First-principles data

With r2SCAN, we obtain for K2NaPaO4 [P2/m] a field gradient Vzz (Na) of -0.97 ×10²¹ V/m², a field gradient's asymmetry (Na) of 0.80, a quadrupole coupling size (Na) of 2.43 MHz, a highest NQR line (Na) of 1.34 MHz, a field gradient Vzz (Pa) of 51.5 ×10²¹ V/m² and a field gradient's asymmetry (Pa) of 0.46.
Calculations on Y2Fe2Rh2IrB4 [Fmmm] with r2SCAN yield a states at the Fermi level per eV per atom of its element (Y 4d) of 0.35, a states at the Fermi level per eV per atom of its element (Fe 3d) of 0.85, a states at the Fermi level per eV per atom of its element (Rh 4d) of 0.31, a states at the Fermi level per eV per atom of its element (Ir 5d) of 0.25 and a states at the Fermi level per eV per atom of its element (B 2p) of 0.14.